Calculated properties

Compound & Space group & Theory & Result \\
\hline
lithium indium tungstate (LiInW2O8) & C2/c & r²SCAN & average frequency weighted by the Li partial VDOS 283 1/cm; average frequency weighted by the In partial VDOS 168 1/cm; average frequency weighted by the W partial VDOS 195 1/cm; average frequency weighted by the O partial VDOS 478 1/cm \\
BaSrAuN & Cmcm & r2SCAN+rVV10 & mean phonon frequency 142 1/cm; Debye temperature from the mean lattice vibrational frequency 272 K; largest phonon band gap 53 1/cm; zero-point energy 26.3 meV atom⁻¹; specific heat at constant volume at 298 K 0.216 J/g·K \\
Pb2Se5 & P1 & r2SCAN+rVV10 & average frequency weighted by the Pb partial VDOS 53 1/cm; average frequency weighted by the Se partial VDOS 119 1/cm \\
Sr2CaPtO6 & P2_1/c & r²SCAN & mean phonon frequency 301 1/cm; Debye temperature from the mean lattice vibrational frequency 578 K; largest phonon band gap 65 1/cm; zero-point energy 56.0 meV atom⁻¹; specific heat at constant volume at 298 K 0.402 J/g·K \\